DFT (r2SCAN) gives an ordinary Si-Si bond with an additional chlorine atom close to the interface between SiO2 and Si0.75Ge0.25(001) coherently strained to Si (within Si0.75Ge0.25, 1.6 Å from interface no. 1) (remark: one site in one model; shallow levels aren't counted; the passivant doesn't stay bonded at the defect; the defect moves or rebonds away from this site; its depth differs with its charge) a stable charge with the Fermi level at the VBM of Si0.75Ge0.25 of 0.00 e and a stable charge with the Fermi level at the CBM of Si0.75Ge0.25 of -1 e.
hybrid DFT (HSE06) gives the H interstitial near the interface between HfO2/SiO2 and Si0.75Ge0.25(001) strained to Si (1.4 Å into the amorphous SiO2 from interface 4, the lower (001) face of Si0.75Ge0.25 against SiO2, bonded to 1 Si at charge +1, bonded to 1 Si at charge -1) (remark: one site in one model; shallow levels aren't counted; its rebonding leaves an atom further out short of a bond) a stable charge with the Fermi level at the VBM of Si0.75Ge0.25 of 1 e and a stable charge with the Fermi level at the CBM of Si0.75Ge0.25 of -1 e.